Simulation summary

compound; system; method; remark; result
amorphous SiO2 with a methylated surface, used as a model of SiOCH, having 2.8 Si-CH3 and 1.4 OH per square nanometer; reaction OH* + CF3C2H4SH → C3H4F3S* + H2O, simulation cell cross-section 1.45 nm²; ωB97M-V//r²SCAN+rVV10; "not checked against measurements; one patch of a glass that a learned potential made; the slab may have a lower form"; "reaction energy (from the separated reactants to the adsorbed products) 0.07 eV; reaction energy (from the separated reactants to the separated products) 0.41 eV; reaction energy (from the separated reactants to the separated products, with the surface annealed) 0.27 eV; desorption energy of the gaseous product 0.34 eV"
F-covered monoclinic ZrO2(-111), 18.0 F atoms/nm²; ligand transfer F* + Si(CH3)4 → CH3* + SiF(CH3)3, which hands CH3 to a top Zr atom (originally bonded to 5 F and 3 O), 1.33 nm^2 surface supercell; rev-vdW-DF2//r²SCAN+rVV10; "not checked against measurements; other bonds change too; the starting site has a lower form; the surface is metastable, as it has a lower form"; reaction energy (from the separated reactants to the adsorbed products, before desorption) 0.44 eV
Ru(C2H4)Cl3(a) → RuCl3(a) + C2H4(a) at the Al-terminated RuAl(100) surface; -; r²SCAN+rVV10//rev-vdW-DF2; "this method puts whole depositions too far uphill; the program warned about an electronic state; a bond is so stretched that an adsorbate may be little more than its pieces"; reaction energy (each species adsorbed separately) 1.26 eV
H loss from CH3CHCH2* to give CH3CHCH* and H* on the Si-terminated (10-11) facet of hexagonal-phase MoSi2; -; optB88-vdW//rev-vdW-DF2; not checked against measurements; reaction energy (each species adsorbed separately) 0.09 eV
decomposition of surface-bound MoI2 to surface-bound MoI and I on Mo(110) with 10.7 coadsorbed N atoms per nm²; cell cross-section 1.12 nm^2; r²SCAN+rVV10//rev-vdW-DF2; "this method puts whole depositions too far uphill; the surface itself rearranges; the layer rearranges into a lower form than its reference; the layer has a lower arrangement that the search missed"; reaction energy (each species adsorbed separately) -0.07 eV
reaction H2O* + O* → 2 OH* on Si-terminated IrSi(011) (axes b < a < c); -; optB88-vdW//rev-vdW-DF2; not checked against measurements; reaction energy (each species adsorbed separately) -2.00 eV
H elimination from cyclo[CH2CH2CHCHCH]* on Ru(10-15) to give CpH* + H*; -; optB88-vdW//rev-vdW-DF2; not checked against measurements; reaction energy (each species adsorbed separately) -0.42 eV
bare W(110); "reaction MoCl5 → MoCl4* + Cl* at a full inhibitor layer of trichloro(propyl)silane (bound by Si(nPr)Cl3 → SiC3H7* + 3 Cl*; 1.3 per nm²), less one molecule per cell,, 1.48 nm² cell"; r²SCAN+rVV10; "not checked against measurements; other bonds change too; the inhibitors move aside, over an unknown barrier"; reaction energy (from the separated reactants to the adsorbed products) -7.19 eV
step Al(Me-amd)Cl2_ads → Al(Me-amd)Cl_ads + Cl_ads over Al/Co-terminated CoAl(110); Me-amd: N,N'-dimethylacetamidinate; optB88-vdW//rev-vdW-DF2; this method puts whole depositions too far uphill; reaction energy (each species adsorbed separately) -0.15 eV
β-Si3N4(0001) surface with 6.0 NH2/nm² and 6.0 NH/nm²; "reaction N-SiH2Cl* + N2H4 → N-SiH2(NHNH2)* + HCl (co-reactant's ligand exchange; following N-H* + SiH2Cl2 → N-SiH2Cl* + HCl; the grafted Si is bonded to one NH of the surface), periodic surface cell, 1.50 nm²"; r²SCAN+rVV10; "not checked against measurements; other bonds change too"; "reaction energy (from the separated reactants to the separated products) 0.47 eV; reaction energy (from the separated reactants to the adsorbed products, before desorption) -0.60 eV; desorption energy of the gaseous product 1.07 eV"
AlH2–N(CH3)3 bond cleavage in adsorbed AlH2(N(CH3)3), leaving AlH2* and N(CH3)3*, on the Al/Ni-terminated (110) surface of NiAl; -; r²SCAN+rVV10//rev-vdW-DF2; this method puts whole depositions too far uphill; reaction energy (each species adsorbed separately) 0.17 eV
hydroxylated rutile SnO2(110), with 4.7 terminal OH and 4.7 bridging OH per nm²; reaction O-H* + SiMe3(NMe2) → O-SiMe3* + HNMe2 (SiMe3(NMe2) = (dimethylamino)trimethylsilane), simulation cell cross-section 1.29 nm²; optB88-vdW//r²SCAN+rVV10; "not checked against measurements; sensitive to the slab's thickness"; "reaction energy (from the separated reactants to the adsorbed products) -0.98 eV; reaction energy (from the separated reactants to the separated products) -0.37 eV; reaction energy (from the separated reactants to the separated products, with the surface annealed) -0.83 eV; desorption energy of the gaseous product 0.62 eV"
CH2-bridged OSG (SiCOH) with CH2 at 25% of the bridging sites (modeled as Si32C16O48H32); reaction Si-O + HF → Si-F + H-O of one molecule with one Si-O bond, at a typical Si–O–Si linkage of 144°, breaking bond 1.62 Å, target Si bonded to 4 O, leaving O to 2 Si; rev-vdW-DF2 on r²SCAN+rVV10 geometries; "the same calculation in r2SCAN+rVV10 missed its lab check on reaction energies; the glass is a bond-switching model"; reaction energy (from the free gas and the empty glass, negative if favourable) 0.30 eV
Si(100)-(2×1), with one Cl on each dimer atom; reaction MoO2Cl2 → MoOCl* + O* + Cl* (in which further bonds part too, opening one of the surface's Si-Si bonds, with one of its O inserted into a bond of the surface), 1.18 nm² cell; r²SCAN+rVV10; "not checked against measurements; other bonds change too"; reaction energy (from the separated reactants to the adsorbed products) 0.90 eV
clean (111) surface of copper; "reaction RuCp2 → C10H9Ru* + H* (by C-H scission; RuCp2 = bis(cyclopentadienyl)ruthenium) at a full inhibitor layer of ethanol (bound by EtOH → C2H5O* + ½ H2; 4.7 per nm²), simulation cell cross-section 1.48 nm²"; r²SCAN+rVV10; "not checked against measurements; the inhibitors move aside, over an unknown barrier"; reaction energy (from the separated reactants to the adsorbed products) 0.42 eV
the reaction CCHCHCHC* → CHCHCHC* + C* on Rh(111) precovered with 4.0 N per nm²; 1.01 nm² cell; rev-vdW-DF2; "not checked against measurements; the layer rearranges into a higher form than its reference, and a lower one may exist"; reaction energy (each species adsorbed separately) 0.99 eV
clean InN (10-10) facet; reaction Sc (adatom) + In (top layer) → Sc (top layer) + In (adatom) (an adatom's exchange into the top layer), periodic surface cell, 1.61 nm²; RPBE//r²SCAN+rVV10; not checked against measurements; reaction energy -1.72 eV
NbF5* + SiI3* → NbF4* + SiFI3* step on the (10-12) surface of NbSi2 with Si termination; -; r²SCAN+rVV10//rev-vdW-DF2; this method puts whole depositions too far uphill; reaction energy (each species adsorbed separately) 0.22 eV
CH2CH* → C2H2* + H* on Ir(111); -; r²SCAN+rVV10//rev-vdW-DF2; not checked against measurements; reaction energy (each species adsorbed separately) -0.48 eV
hydroxylated α-Al2O3 substrate, (0001) face, bridging OH site density 15.3 nm⁻²; reaction O-H* + SiMe3(NMe2) → O-SiMe3* + HNMe2 (first ligand exchange), periodic surface cell, 1.37 nm²; ωB97M-V//r²SCAN+rVV10; "not checked against measurements; the by-product is still bonded"; reaction energy (from the separated reactants to the adsorbed products, before desorption) 1.13 eV
reaction Cu(P(CH3)3)(Cp)* → Cu(P(CH3)3)* + (Cp)* on Al-terminated θ-CuAl2(001); -; r²SCAN+rVV10//rev-vdW-DF2; this method puts whole depositions too far uphill; reaction energy (each species adsorbed separately) -0.95 eV
WOF4* + SiI3* -> WOF3* + SiFI3* on Si-terminated tetragonal WSi2 (112); -; r²SCAN+rVV10//rev-vdW-DF2; this method puts whole depositions too far uphill; reaction energy (each species adsorbed separately) -1.18 eV
the reaction RhCl3* + H* → RhCl2* + HCl* on Si-terminated MnP-type RhSi(011) (axes b < a < c); -; optB88-vdW//rev-vdW-DF2; this method puts whole depositions too far uphill; reaction energy (each species adsorbed separately) 0.56 eV
SiBCN (amorphous, 8 at% H, model formula Si28B24N54C8H10); reaction B-C + H2O → B-OH + H-C of one molecule with one B-C bond, at one 1.42 Å bond picked for a low transition state, with the attacked B bonded to 1 N and 1 C, and the leaving C to 1 B and 2 Si at angles of 117° and 125° to the bond; rev-vdW-DF2 on r²SCAN+rVV10 geometries; "the same calculation in r2SCAN+rVV10 missed its lab check on reaction energies; the glass is a bond-switching model; this glass's gap and easiest reactions may be those of defects; the molecule splits at another bond first; the attacked bond doesn't fully break"; reaction energy (from the free gas and the empty glass, negative if favourable) -2.06 eV
TaCl4* + NH2* formation from Ta(NH2)Cl4* on the (10-11) plane of ε-TaN with a terminating N layer; -; optB88-vdW//rev-vdW-DF2; "this method puts whole depositions too far uphill; a bond is so stretched that an adsorbate may be little more than its pieces"; reaction energy (each species adsorbed separately) -1.10 eV
organosilicate glass (SiCOH) with CH3/Si = 1/3 (Si30C10O55H30 model); reaction Si-CH3 + HF → Si-F + CH4 of one molecule with one Si-CH3 bond, averaged over 3 representative bonds; rev-vdW-DF2 on r²SCAN+rVV10 geometries; "the same calculation in r2SCAN+rVV10 missed its lab check on reaction energies; the glass is a bond-switching model"; reaction energy (from the free gas and the empty glass, with the by-product removed to the gas, negative if favourable) -1.36 eV
reaction Al(N(CH3)2)2(MeCp)* → Al(N(CH3)2)(MeCp)* + N(CH3)2* on Al/Sc-terminated Al3Sc(111); -; rev-vdW-DF2; this method puts whole depositions too far uphill; reaction energy (each species adsorbed separately) -0.17 eV
clean Si(001)-(2×1) with a subsurface Ga atom under the reaction site; reaction PH3(g) → PH2* + H* (dissociative adsorption) at the two atoms of one dimer (bare Si and bare Si), periodic surface cell, 2.36 nm²; HSE06-D3(BJ)//r²SCAN+rVV10; not checked against measurements; reaction energy (from the separated reactants to the product) -2.34 eV
Si2N2O glass; reaction Si-O + HBr → Si-Br + H-O of one molecule with one Si-O bond, at one Si–O–Si linkage of 120°, 1.62 Å breaking bond selected for a low-energy saddle point, target Si bonded to 2 O and 2 N, leaving O to 2 Si; PBE0-D3(BJ) on r²SCAN+rVV10 geometries; "the same calculation in r2SCAN+rVV10 missed its lab check on reaction energies; a learned potential made the glass; the attacked bond doesn't fully break"; reaction energy (from the free gas and the empty glass, negative if favourable) 0.34 eV
hydrogen-covered Si(001)-(2×1) surface, apart from the reaction site, with one germanium atom directly underneath that site; reaction Cl* + H* → HCl(g) (recombinative desorption) at neighbouring atoms of two dimers in one row (Si-Cl and Si-H), periodic surface cell, 2.36 nm²; RPBE//r²SCAN+rVV10; not checked against measurements; "reaction energy (to the separated products) 2.76 eV; reaction energy (to the adsorbed products, before desorption) 2.85 eV; desorption energy of the gaseous product -0.09 eV"
CH2C(O)CHC(CH2)O* → CH2C(O)CHC(CH)O* + H* on Pt(111); -; RPBE//rev-vdW-DF2; not checked against measurements; reaction energy (each species adsorbed separately) -0.01 eV
splitting of surface-bound BN into adsorbed boron and nitrogen atoms on Ni/Si-terminated NiSi(111); -; RPBE//rev-vdW-DF2; not checked against measurements; reaction energy (each species adsorbed separately) 0.28 eV